Computed values

## K2HfTaO6 [Fm-3m, #225], rubidium at the potassium position, 1 out of 8
SG4 results
substitution energy: 0.31 eV

## purple gold (AuAl2), point defect Ti_Au, 1 of 8 replaced
MACE-MPA-0 (machine-learned potential) results
remark: doubtful
substitution energy: 2.88 eV